Calculated properties

Ru–ring bond cleavage in adsorbed Ru(cyclo[CCHCHCHCHCH]) on Ru(10-15), giving Ru* and cyclo[CCHCHCHCHCH]* | optB88-vdW//rev-vdW-DF2 (remark: this method puts whole depositions too far uphill) | reaction energy (each species adsorbed separately) -0.04 eV
the reaction CNH* → CN* + H* on N/Ti-terminated TiN(100) | RPBE//rev-vdW-DF2 (remark: not checked against measurements) | reaction energy (each species adsorbed separately) -0.42 eV
the reaction SiHCl* → SiCl* + H* on Si-terminated Mo5Si3(110) | r2SCAN+rVV10//rev-vdW-DF2 (remark: not checked against measurements) | reaction energy (each species adsorbed separately) -0.28 eV
cyclo[CCH2CH(O)CHCHCH]* + O* → cyclo[CCHCH(O)CHCHCH]* + OH* on Mo(110) | rev-vdW-DF2 (remark: not checked against measurements) | reaction energy (each species adsorbed separately) 0.84 eV
bond scission of adsorbed AlHCl2 that gives AlCl2* and H* on tungsten (110) | rev-vdW-DF2 (remark: this method puts whole depositions too far uphill; a pose with a barely broken bond is lower) | reaction energy (each species adsorbed separately) 0.12 eV
surface reaction NH3* + F* → NH2* + HF* on the Al-terminated Al3Ta(110) surface | RPBE//rev-vdW-DF2 (remark: not checked against measurements) | reaction energy (each species adsorbed separately) 0.97 eV
H elimination from adsorbed cyclo[CH2CH2CH2CH2CH2] to adsorbed cyclo[CH2CH2CH2CH2CH] plus adsorbed H on the Si-terminated NiSi2(111) surface | rev-vdW-DF2 (remark: not checked against measurements) | reaction energy (each species adsorbed separately) -0.43 eV
hydroxylated ZrO2(-111) in the monoclinic phase, with 4.5 bridging OH/nm², reaction O-H* + Hf(NMe2)4 → O-Hf(NMe2)3* + HNMe2 (Hf(NMe2)4 = tetrakis(dimethylamido)hafnium) at a full inhibitor layer of butylphosphonic acid (bound by BuPO3H2 + OH* → PC4H10O3* + H2O; 4.5 per nm²), less one molecule per cell,, cell footprint 1.33 nm² | optB88-vdW//r2SCAN+rVV10 (remark: not checked against measurements; the reference layer relaxed to a lower form; the separated products may be too high) | reaction energy (from the separated reactants to the separated products) 0.65 eV